r²SCAN gives F_O in amorphous In-Ga-Zn-O (In:Ga:Zn = 5:1:6) (averaged over sites) (remark: a learned potential made the glass; not checked against measurements; the sites that gave a value needn't be typical) a reaction energy ΔE for V_O (charge +2) + ½F$_{2}$ → filled site (charge +1) with E$_{F}$ at the conduction band minimum (negative if favourable) of -4.15 eV.

harmonic transition-state theory on RPBE//rev-vdW-DF2 predicts that the reaction SiCl3F* → SiCl3* + F* on Si-terminated Mo5Si3(110) (remark: the reactant is unbound in this method, so this means little) has a base-10 logarithm of the forward reaction rate constant in s⁻¹ at 200 °C of 0.6, a base-10 logarithm of the forward reaction rate constant in s⁻¹ at 300 °C of 2.6 and a base-10 logarithm of the forward reaction rate constant in s⁻¹ at 400 °C of 4.0.

r²SCAN+rVV10//rev-vdW-DF2 gives the reaction Al(CH3CH(CH2)CH3)2(N(CH3)2)* → Al(CH3CH(CH2)CH3)2* + N(CH3)2* on Al/Sc-terminated Al3Sc(111) (remark: the same calculation in rev-vdW-DF2 missed its lab check) an energy barrier for the surface reaction from the adsorbed initial state of 0.62 eV and an apparent activation energy relative to the gas-phase reactant of -1.44 eV.

HSE06 ΔSCF on r²SCAN+rVV10 geometries predicts that an O atom (in C6H19N3OTa; bonded to H and Ta; accepting 2 H bonds from O, donating an H bond to O) of the adsorbed product of the step O-Ta(NMe2)4* + H2O → O-Ta(NMe2)3(OH)* + HNMe2 (earlier: Ta(NMe2)5 binds at O-H and loses NMe2 as HNMe2) on (101) face of alpha-cristobalite SiO$_{2}$ carrying 4.9 hydroxyls per square nanometre as single silanols (adsorption density 0.61 nm⁻²) (remark: its lab check passed, but had no case like this; the product may have lower forms) has an O 1s binding energy (referenced to the vacuum level of the adsorbate-free surface, calibrated to one measured line) of 536.82 eV and a XPS chemical shift of O 1s from the substrate component of -1.13 eV.

transition-state theory with Eckart tunneling on r²SCAN-D4//ωB97X-D3(BJ) gives the gas-phase protolysis Ir(MeCp)(chd) + N2H4 → Ir(NH2NH)(chd) + MeCpH (MeCpH: 1-methylcyclopentadiene, chd: 1,3-cyclohexadiene) (remark: the same calculation in ωB97M-V missed its lab check on rates) a log₁₀ of the second-order rate constant (cm³ molecule⁻¹ s⁻¹) in the infinite-pressure limit at 100 °C of -31.7, a log₁₀ of the second-order rate constant (cm³ molecule⁻¹ s⁻¹) in the infinite-pressure limit at 200 °C of -28.2, a log₁₀ of the second-order rate constant (cm³ molecule⁻¹ s⁻¹) in the infinite-pressure limit at 300 °C of -25.9 and a log₁₀ of the second-order rate constant (cm³ molecule⁻¹ s⁻¹) in the infinite-pressure limit at 400 °C of -24.3.

ωB97M-V/SMD//B3LYP-D4 with no outer waters gives [Cr(H$_{2}$O)$_{6}$]³⁺ in aqueous solution (octahedral quartet, three unpaired electrons) a Cr–O$_{w}$ Wiberg bond index (min) of 0.36 and a Cr–H₂O Wiberg bond order (highest value) of 0.37.

scalar-relativistic PBE0 gives a single gas-phase pair of neutral In and W atoms (lowest-lying state found, central collision (b = 0), energy in the centre-of-mass frame) (remark: not checked against measurements) a classical turning point at 300 eV of 0.979 Å, a classical turning point at 1000 eV of 0.737 Å and a classical turning point at 3000 eV of 0.543 Å.

r²SCAN gives the H–vacancy complex (H$_\text{i}$–Vac$_\text{C}$) in 4H-silicon carbide (4H polytype, charge +3, C1 but nearly Cs symmetry, atom: the defect's H, with 2 Si as neighbours) an Einstein frequency along the stiffest axis (all other atoms fixed) of 934 cm^-1, a second-highest vibrational wavenumber from the single-atom partial Hessian (all other atoms frozen) of 749 cm^-1 and a ν̃_E (softest axis, all other atoms fixed) of 590 cm^-1.

r²SCAN (VASP) gives Zr substituting for Ag at an intrinsic stacking fault (ISF) on (111) in silver (Ag) (Fm$\bar{3}$m) a V$_{rel}$ (far from the fault) of 5.0 Å3.

transition-state theory with Eckart tunneling on r²SCAN-D4//ωB97X-D3(BJ) predicts that the gas-phase ligand exchange Co(acac)2 + BH3 → CoH(acac) + BH2OC(CH3)(CHC(CH3)(O)) (acac: acetylacetonate) (remark: not checked against measurements) has a log₁₀ of the second-order rate constant (cm³ molecule⁻¹ s⁻¹) in the infinite-pressure limit at 100 °C of -14.7, a log₁₀ of the second-order rate constant (cm³ molecule⁻¹ s⁻¹) in the infinite-pressure limit at 200 °C of -14.4, a log₁₀ of the second-order rate constant (cm³ molecule⁻¹ s⁻¹) in the infinite-pressure limit at 300 °C of -14.2 and a log₁₀ of the second-order rate constant (cm³ molecule⁻¹ s⁻¹) in the infinite-pressure limit at 400 °C of -14.1.

ωB97M-V//PBE0-D3(BJ) gives gaseous ScBr3 (10 Pa in 100 Pa N$_{2}$) (remark: not checked against measurements) a log10 of the monomeric fraction of all formula units in equilibrium at 100 °C of -6.8, a log10 of the monomeric fraction of all formula units in equilibrium at 200 °C of -3.9, a log10 of the monomeric fraction of all formula units in equilibrium at 300 °C of -2.1 and a log10 of the monomeric fraction of all formula units in equilibrium at 400 °C of -0.8.

HSE06 on r²SCAN geometries predicts that an O atom (bonded to 3 In and 1 Ga; 3.34 Å from the defect) at interstitial H (charge -1; as a hydroxyl; nearest metals In at 2.6 Å, In at 2.8 Å, Zn at 2.8 Å, In at 2.9 Å and Zn at 3.0 Å) in amorphous In-Ga-Zn oxide (In:Ga:Zn = 4:2:3) (remark: such values missed their lab check; a learned potential made the glass; it may ionize in a larger cell; metals trap two of the electrons, and in HSE06 such forms are almost never as stable as charge +1) has a ¹⁷O quadrupole coupling C_Q (eQV_zz/h) of 2.55 MHz.

harmonic transition-state theory on RPBE//rev-vdW-DF2 gives the surface step cyclo[CH(SiI$_{2}$)CHCHCHCH]* → cyclo[CH(SiI)CHCHCHCH]* + I* on the Si-terminated C54-TiSi$_{2}$(111) surface a base-10 logarithm of the forward reaction rate constant in s⁻¹ at 200 °C of 12.2, a base-10 logarithm of the forward reaction rate constant in s⁻¹ at 300 °C of 12.2, a base-10 logarithm of the forward reaction rate constant in s⁻¹ at 400 °C of 12.2 and a lg(k$_{rev}$/s⁻¹) at 300 °C, site-normalised, unit coverages of 9.3.

r²SCAN gives an In atom (bonded to 5 O at 2.07 to 2.31 Å) in a-In–Ga–Zn–O with cation ratio In:Ga:Zn = 2:2:1 (defect-free, melt-quenched sample 5) (remark: such values missed their lab check, which had only other elements; a learned potential made the glass) a QCC C_Q for In-115 of 88 MHz and an electric-field-gradient (EFG) asymmetry η of 0.54.

transition-state theory on r²SCAN+rVV10 gives the reaction [C5H4N]* + MoF6 → F* + [C5H4N]MoF5* at a full inhibitor layer of pyridine (bound by pyridine → C5H4N* + ½ H2; 4.5 per nm²) on bare TiN(100) (1.78 nm² cell, gas at 10 Pa) (remark: not checked against measurements; each molecule is taken to wait as the bound ion; from a constrained structure, not a true saddle; its electronic state is in doubt; the adsorbed precursor is ionized, so this holds only at about one per cell; the top may be a constrained point on the way into the layer; with estimated vibrations) a log10(A / s⁻¹) for the reaction from the adsorbed state at 400 °C of 11.8 and a log10 of the surface reaction rate constant relative to the adsorbed state, k in s⁻¹, T = 400 °C of -3.3.

LDA predicts that rock-salt Al$_{0.75}$Sc$_{0.25}$N doped with 2.08 at.% B (cation basis) (zero external stress, random alloy modelled by one Al$_{35}$Sc$_{12}$BN$_{48}$ SQS) (remark: not checked against measurements) has an a-axis lattice parameter of 4.139 Å.

optB88-vdW//rev-vdW-DF2 gives an adlayer of atomic O on Si-terminated PtSi(011) (axes b < a < c) (1.58 nm² cell) (remark: not checked against measurements; the surface itself rearranges; lies above a mixture of thinner and denser layers in rev-vdW-DF2) an E$_{form}$ per adsorbate (mean, 2.5 nm⁻², O$_{2}$(g) reference) of -2.80 eV.

r²SCAN+rVV10 gives halite-structured Al$_{0.75}$Sc$_{0.25}$N with a cation-site Zn occupancy of 18.8% and compensating nitrogen vacancies making up 6.25% of the N sublattice (zero external stress, random alloy modelled by one Al$_{27}$Sc$_{12}$Zn$_{9}$N$_{45}$ SQS) (remark: the same calculation in HSE06 missed its lab check) a theoretical E$_{g}$ (counting any defect levels) of 1.27 eV.

B2GP-PLYP-D3(BJ)//ωB97X-D3(BJ) predicts that the gas-phase dissociative ionization e⁻ + CoF2(NH2) → CoF2⁺ + NH2 + 2 e⁻ (remark: not checked against measurements) has a thermochemical reaction threshold ΔE(0 K) of 12.73 eV.

RPBE-D3//r²SCAN+rVV10 predicts that AlMe2(OiPr) adsorbed on Si(100)-(2×1), with one F on each dimer atom (coverage 0.85 per nm², reacted: AlC5H13OF (with F from the surface, on Si)) (remark: not checked against measurements; counts from the monomer, though the vapour can be largely dimers; other products may be lower) has a reactive adsorption energy from the gas (negative if exothermic) of -1.45 eV.

scalar-relativistic Hartree-Fock predicts that an isolated pair of neutral Cd and Ir atoms (lowest electronic state found, spin-unrestricted) (remark: unlike r2SCAN's) has a difference between the numbers of majority- and minority-spin electrons at 0.45 Å of 3, a difference between the numbers of majority- and minority-spin electrons at 1.8 Å of 3 and a difference between the numbers of majority- and minority-spin electrons at 2 Å of 3.

HSE06 predicts that an N dangling bond (backed by two Si) near the interface of Si2N2O on Si(001) (4.6 Å into the amorphous Si2N2O from interface 1) (remark: one site in one model; one charge is only metastable; this method missed its lab check) has an E(0/-1) − E$_{V}$, with E$_{V}$ of Si of -0.29 eV.

r²SCAN ΔSCF on r²SCAN+rVV10 geometries gives an I atom (in a molecule with no bond to the surface; accepting 2 H bonds from O) of intact adsorbed SiH2I2 on amorphous Al2O3 with 7.2 OH per nm² (coverage 0.90 per nm²) (remark: its lab check passed, but had no case like this; one small patch, and a learned potential made the glass; the surface is metastable, as it has a lower form; partly dissociated, with a bond stretched by over 18%; a bond of the surface opens) an I 3d5/2 binding energy (referenced to the vacuum level of the adsorbate-free surface, calibrated to one measured line) of 623.67 eV.

TASK predicts that an O vacancy with added H near the interface of orthorhombic Hf0.5Zr0.5O2(100) on amorphous SiO2 (at a depth of 0.7 Å in orthorhombic Hf$_{0.5}$Zr$_{0.5}$O$_{2}$, measured from interface 1) (remark: one site in one model; one charge is only metastable; the same calculation in HSE06 missed its lab check) has an ε(0/-1) above the valence band of orthorhombic-phase Hf$_{0.5}$Zr$_{0.5}$O$_{2}$ of 5.23 eV.

r²SCAN+rVV10//rev-vdW-DF2 predicts that MoO$_{2}$Br$_{2}$* → MoOBr$_{2}$* + O* on Mo(110) precovered with 5.3 H/nm² (cell cross-section 1.12 nm^2) (remark: the same calculation in rev-vdW-DF2 missed its lab check on clean surfaces' barriers; the barrier may be too high, as the path starts above the reactants' lowest state) has an apparent activation energy relative to the gas-phase reactant of -5.24 eV and a difference in gas-referenced transition-state energy between the covered and clean surfaces (covered − clean) of 0.47 eV.

r²SCAN gives the H–Al complex (H$_\text{i}$–Al$_\text{C}$) in diamond (carbon) (charge 0, Cs symmetry, atom: the defect's H, with 1 C and 1 Al as neighbours) an angle at the hydrogen atom between its bonds to C and Al of 103 deg.

r²SCAN predicts that gallium arsenide (GaAs) (F$\bar{4}$3m) (under [100] uniaxial compressive stress) has a true stress in compression at 12% strain of 7.93 GPa, a true stress in compression at 14% strain of 8.67 GPa, a true stress in compression at 16% strain of 9.24 GPa, a true stress in compression at 18% strain of 9.49 GPa, a true stress in compression at 20% strain of 9.64 GPa and a true stress in compression at 22% strain of 9.54 GPa.

HSE06 on r²SCAN geometries gives an O atom (bonded to 2 In and 1 Ga; 3.19 Å from the defect) at an O vacancy (charge +2; the missing O was bonded to 2 In and 2 Ga; nearest metals Ga at 2.2 Å, In at 2.6 Å, In at 2.7 Å, Ga at 2.7 Å and Ga at 3.4 Å) in amorphous indium-gallium oxide (2:1 In:Ga) (remark: such values missed their lab check; a learned potential made the glass) a ¹⁷O quadrupole coupling C_Q (eQV_zz/h) of 4.00 MHz.

LAK ΔSCF on r²SCAN geometries predicts that an O atom (of a hydroxyl; neighbours Ga at 1.87 Å (which has 4 O), In at 2.21 Å (6 O); H at 0.991 Å; 0.99 Å from the defect) at interstitial H (charge +1; as a hydroxyl; nearest metals Ga at 2.4 Å, Ga at 2.5 Å, In at 2.5 Å, In at 2.6 Å and Zn at 3.3 Å) in InGaZnO$_{4}$ (amorphous) (remark: a learned potential made the glass; without the cell's charged background, about 0.2 eV higher per unit of positive charge) has an O 1s binding energy relative to the average for oxygen in the defect-free film of 1.59 eV.

r²SCAN+rVV10 predicts that a single Cl adatom on the W(110) surface (remark: this method missed its lab check on barriers) has a surface migration energy by the hopping mechanism, easiest direction of 0.220 eV.

r²SCAN with spin–orbit coupling + Boltzmann transport gives Ag1 Pt5 Si1 (P4/mmm) (remark: the same calculation in r2SCAN missed its lab check) a phonon-limited electrical resistivity along a at 373 K of 19.4 μΩ cm, a c-axis phonon-limited resistivity at 373 K of 32.1 μΩ cm and a direction-averaged phonon-limited resistivity at 373 K of 22.4 μΩ cm.

rev-vdW-DF2 on r²SCAN+rVV10 geometries predicts that one CO molecule in phosphosilicate glass with one P to eight Si (modelled as Si32P4O74) (at one cell's lowest site, centred 2.76 Å from the nearest atom of the undisturbed glass, closest contact C to O 2.68 Å) (remark: not checked against measurements; the glass is a bond-switching model) has an insertion energy (from the gas phase, negative when bound) of -0.18 eV.